DFT results

Compound	System	Theory	Remark	Result
Si(100)-(2×1), with one H on each dimer atom	one impact of a neutral 25 eV Xe atom, incident along the normal, on a line that passes 1.92 Å from Si 1.2 Å below the top and 0.14 Å from Si 2.5 Å below the top, slab at 0 K, depths below the host's highest atom, negative above it	r²SCAN molecular dynamics	one trajectory, not a mean	distance from the projectile to the nearest atom at 63.9 fs 2.35 Å; distance from the projectile to the nearest atom at 68.3 fs 2.23 Å; distance from the projectile to the nearest atom at 162.4 fs 3.21 Å; distance from the projectile to the nearest atom at 279 fs 2.77 Å; distance from the projectile to the nearest atom at 404.4 fs 3.10 Å; distance from the projectile to the nearest atom at 571.6 fs 3.11 Å
α-quartz SiO2(0001) with 9.7 geminal silanols per nm² after substituting Cl for 9.7 OH per nm²	one impact of a neutral 25 eV Ar atom, incident along the normal, on a line that passes 1.93 Å from Cl 0.7 Å above the top and 0.54 Å from O 1.4 Å below the top, slab at 0 K, depths below the host's highest atom, negative above it	r²SCAN molecular dynamics	one trajectory, not a mean	distance from the projectile to the nearest atom at 1.2 fs 3.67 Å; distance from the projectile to the nearest atom at 7.1 fs 3.14 Å; distance from the projectile to the nearest atom at 13 fs 2.67 Å; distance from the projectile to the nearest atom at 19 fs 2.31 Å; distance from the projectile to the nearest atom at 25.1 fs 2.16 Å; distance from the projectile to the nearest atom at 31.4 fs 2.13 Å